## W4SeTe7 (space group Pm), +3.38% shear strain between [001] and [010]
LDA results
average DOS within approximately ±0.4 eV of the Fermi level: 0.296 states/eV per atom

## SnSi5C6 (space group P3m1)
HSE06@PBE results
calculated minimum vertical band gap: 2.896 eV

## ZnGeN2 (space group P3m1, #156), +2.25% biaxial strain in the (0001) plane, other dimensions held
HSE06 results
calculated minimum vertical band gap: 0.273 eV
experiment: unstrained ZnGeN2 (orthorhombic, Pna21): band gap = 3.3 eV (direct)

## CuCo3 (space group P-6m2, #187)
PBEsol results
total magnetic moment per atom: 1.16 μB/atom

## TaSiAs (space group P4/nmm, #129)
PBE results
E_form: -0.51 eV atom⁻¹

## Bi3Sb3Se4Te5 (space group Cm, #8)
r²SCAN+rVV10 results
remark: doubtful: it includes the strain energy of another functional's geometry
E_form: -0.24 eV atom⁻¹

## WNbO5 (space group I4mm, #107)
PBEsol results
calculated density: 4.622 g/cm³
average nearest-neighbour interatomic distance: 1.873 angstrom
a: 5.239 angstrom
unit-cell parameter c: 9.339 angstrom
average nearest-neighbor distance at the 5-coordinate Nb site: 1.929 angstrom

## NbTiO4 (space group R-3m, #166)
MACE-MPA-0 (machine-learned potential) results
cell volume per atom: 10.2 Å^3/atom